Calculated properties

formula, case, theory, remark, result
sublimation 1/2 Ti2(dmap)2(OiPr)6(s) → TiC14H33NO4(g), "hypothetical molecular crystal isostructural with the Zr analogue, space group P-1, 2 f.u. per primitive cell, ordered approximation to a disordered crystal", rev-vdW-DF2, this method missed its lab check on differences between like compounds; the molecule's bonding changes as it leaves the crystal; this functional's sublimation energies depend on the pseudopotentials, static sublimation energy (no vibrations) 94.5 kJ/mol; sublimation enthalpy at 298 K (estimated as the static energy minus 2RT) 89.5 kJ/mol
bare bixbyite In2O3(111), "Si atom (in F3Si; bonded to 3 F, and to O of the surface) of reacted SiF4 (split into F3Si (on O) and F (on In)), coverage 0.56 per nm²", PBEsol ΔSCF on r²SCAN+rVV10 geometries, not checked against measurements; other products may be lower, core-level Si 2p3/2 binding-energy shift (relative to Si bonded to 4 F in gaseous SiF4) -2.91 eV
Al diffusion in fcc Rh along the Σ3 (111) symmetric tilt grain boundary with tilt axis [1-10], -, r2SCAN, this method missed its lab check, migration barrier of the pair of substitutional Al and a vacancy on Rh sites (along [1-10]) 1.71 eV; migration barrier of the pair of substitutional Al and a vacancy on Rh sites (along [11-2]) 1.71 eV
product complex of the gas-phase protolysis Hf(N(CH3)2)4 + (CH3)3CNH2 → Hf((CH3)3CNH)(N(CH3)2)3 + HN(CH3)2, spin singlet, ωB97X-D3(BJ), -, Hf-N distance (bond that the reaction breaks) 2.52 Å; Hf-N Mayer bond order (bond that the reaction breaks) 0.27; H-N distance (bond that the reaction breaks) 3.09 Å; H-N Mayer bond order (bond that the reaction breaks) 0.00; Hf-N distance (bond that the reaction forms) 2.08 Å; Hf-N Mayer bond order (bond that the reaction forms) 1.02
hydroxylated (-111) surface of monoclinic ZrO₂ with 4.5 bridging OH groups per nm², "Ga atom (in C2H6Ga; bonded to 2 C, and to 2 O of the surface) of the adsorbed product of the step O-H* + GaMe3 → O-GaMe2* + CH4, surface coverage 0.75 nm⁻²", r²SCAN ΔSCF on r²SCAN+rVV10 geometries, "its lab check passed, but had no case like this; its calibration, in a metal, may not carry over; the product may have lower forms", "core-level Ga 2p3/2 binding energy (from the vacuum level of the adsorbate-free surface, calibrated to one measured line) 1121.30 eV"
"amorphous multicomponent oxide with In, Ga and Zn cations in a mole ratio of 1:2:1", "Ga atom (bonded to 4 O; 3.09 Å from the defect) at interstitial H (charge +1; as a hydroxyl; nearest metals Ga at 2.5 Å, Zn at 2.5 Å, Zn at 2.6 Å, In at 2.8 Å and Ga at 3.0 Å)", HSE06 on r²SCAN geometries, such values missed their lab check; a learned potential made the glass, quadrupole coupling C_Q of ⁷¹Ga -14.7 MHz
homogeneous gas-phase protolytic reaction between SiCl₄ and HBr producing SiBrCl₃ and HCl, -, transition-state theory with Eckart tunneling on PBE0-D3(BJ)//ωB97X-D3(BJ), the same calculation in ωB97M-V missed its lab check on rates, "log10 of the rate constant in cm³ molecule⁻¹ s⁻¹ (100 °C, high-pressure limit) -34.5; log10 of the rate constant in cm³ molecule⁻¹ s⁻¹ (200 °C, high-pressure limit) -29.9; log10 of the rate constant in cm³ molecule⁻¹ s⁻¹ (300 °C, high-pressure limit) -26.8; log10 of the rate constant in cm³ molecule⁻¹ s⁻¹ (400 °C, high-pressure limit) -24.7"
amorphous In-Ga-Zn oxide (In:Ga:Zn = 5:1:3), "Zn atom (bonded to 4 O; 3.87 Å from the defect) at an O vacancy holding two H (charge +2; as one H on metal and a hydroxyl; the missing O was bonded to 2 In, 1 Ga and 1 Zn; nearest metals In at 2.2 Å, Zn at 2.2 Å, In at 2.3 Å, Ga at 2.3 Å and In at 3.4 Å)", r2SCAN, such values missed their lab check; a learned potential made the glass, quadrupole coupling C_Q of ⁶⁷Zn 27.7 MHz; field-gradient asymmetry η 0.68
gaseous TiCl3(OSiMe3), name: trichloro(trimethylsiloxo)titanium, G0W0@ωB97X-D3(BJ)//ωB97X-D3(BJ), not checked against measurements, "binding energy of occupied level 13 (counted from the highest, with levels of like energy grouped) 17.1 eV; binding energy of occupied level 14 (counted from the highest, with levels of like energy grouped) 22.6 eV; binding energy of occupied level 15 (counted from the highest, with levels of like energy grouped) 23.4 eV; binding energy of occupied level 16 (counted from the highest, with levels of like energy grouped) 24.4 eV; binding energy of occupied level 17 (counted from the highest, with levels of like energy grouped) 29.9 eV"
the aqueous cleavage of the Al-N bond of AlCl2(H2O)-NH2 (a cluster model of AlN) by OH⁻, "3 further explicit waters, etchant at 1 mol/L, hydrolysis", ωB97M-V/SMD//B3LYP-D4, "this method missed its lab check; the metal has fewer neighbors than in many solids, so may react far more easily than its film; the metal may hold too few waters; ωB97M-V's barriers on metals are below measured ones", "Gibbs energy barrier at 25 °C (largest rise from the reactants or any minimum reached first) 29.8 kJ/mol; log10 of the Eyring rate per bond in s⁻¹ (25 °C, 1 mol/L of etchant) 7.6"
(2×1) Si(001) with H termination everywhere else, "band of the Ge-Si stretch of SiH3 bonded to Ge (mixed with the motion of the slab's own bonds; one mode per cell) at the reacting site after the step SiH3CH3(g) → SiH3* + CH3* (at the two atoms of one dimer (bare Si and bare Ge)), 2.4 nm² per periodic cell", r²SCAN+rVV10, "the product may have lower forms; less sure, as it couples to atoms that were held", share of the named motion in the band 68 %
"indium zinc oxide (amorphous, 2 In per 1 Zn)", "Zn atom (bonded to 3 O at 1.89 to 1.94 Å), defect-free quenched configuration #3", r2SCAN, such values missed their lab check; a learned potential made the glass, quadrupole coupling C_Q of ⁶⁷Zn 50.8 MHz; field-gradient asymmetry η 0.06